Computed values

Compound, Symmetry, System, Theory, Remark, Result
YScN₂, "P3m1, #156", +1% [0001] uniaxial strain, DFT-PBE, -, lattice constant a 3.329 Å; lattice constant c 16.48 Å; density 5.098 g/cm³; mean distance to the nearest neighbour 2.347 Å; shortest distance from N to its first shell of neighbours 2.315 Å; longest distance from N to its first shell of neighbours 2.411 Å
PrCrS₃, "Pm-3m, #221", -, DFT-PBEsol, -, density 5.112 g/cm³; mean distance to the nearest neighbour 2.461 Å; lattice constant a 4.545 Å; mean distance from the S site to its 2 nearest neighbours 2.273 Å
TaSSe, "P-3m1, #164", "P-3m1 ordering, 10% unlike pairs", DFT-r2SCAN, doubtful, density of states within about 0.4 eV of the Fermi level 0.612 states/eV per atom
TaTe₂ (tantalum ditelluride), -, 2D form, MS2, -, work function 4.58 eV
CaZrCo₄Si₄, "C2/m, #12", -2.25% [010] uniaxial strain, PW91, -, calculated band gap 0.00 eV
ordered HgS₀.₂Se₀.₈, "R3m, #160", +1% [0001] uniaxial strain, DFT-PBEsol, -, "energy relative to the unstrained cell 0.518 meV/atom; uniaxial stress, positive in tension 0.606 GPa"
GeSi₅C₅Sn, "Cm, #8", "+1.2% shear, axes [100] and [010]", DFT-PBE, -, density of states within about 0.4 eV of the Fermi level 0.090 states/eV per atom
Ba₂SbVO₆, "Amm2, #38", -, DFT-PBE, -, calculated band gap 2.84 eV